HSE06 ΔSCF on r²SCAN+rVV10 geometries predicts that a Cl atom (in ClH2Si; bonded to Si; accepting an H bond from O) of the adsorbed product of the step O-H* + SiH2Cl2 → O-SiH2Cl* + HCl on Ge(100)-(2×1):H,OH with one of each on every dimer and all OH along the same edge of the row (surface concentration Γ = 0.78 nm⁻²) (remark: its lab check passed, but had no case like this; the product may have lower forms) has a Cl 2p3/2 BE (vs. E_vac of the adsorbate-free surface, one-point calibration to experiment) of 204.57 eV.
PBEsol ΔSCF on r²SCAN+rVV10 geometries gives a Cl atom (bonded to C, and to Cu of the surface) of intact adsorbed CH3Cl on bare Cu(111) slab (surface concentration Γ = 1.14 nm⁻²) a Cl 2p3/2 core-level binding energy relative to EF (calibrated against one experimental peak) of 200.06 eV.
PBEsol ΔSCF on r²SCAN+rVV10 geometries predicts that a Cl atom (in Cl3MoO; bonded to Mo; one of 2 alike) of reacted MoOCl4 (split into Cl3MoO (on Ir and O) and Cl (on Ir)) on Ir(111), with a quarter layer of O in fcc hollows (2×2) (coverage 0.98 per nm²) (remark: its lab check passed, but had no case like this; other products may be lower) has a Cl 2p3/2 core-level binding energy relative to EF (calibrated against one experimental peak) of 197.92 eV.
HSE06 ΔSCF on r²SCAN+rVV10 geometries gives a Cl atom (bonded to Al, and to Zn of the surface; Cl-Al 2.38 Å, Cl-surface Zn 2.30 Å) of intact adsorbed AlCl3 on hydroxylated w-ZnO(0001) with a bridging OH coverage of 5.6 nm⁻² (surface concentration Γ = 0.92 nm⁻²) (remark: its lab check passed, but had no case like this; the slab has an unscreened polarization field; partly dissociated, with a bond stretched by over 18%; the slab's own field lowers the top's lines by roughly 0.2 eV against the substrate's; at best metastable, as a reacted form is lower; a bond of the surface opens) a Cl 2p3/2 BE (vs. E_vac of the adsorbate-free surface, one-point calibration to experiment) of 202.08 eV.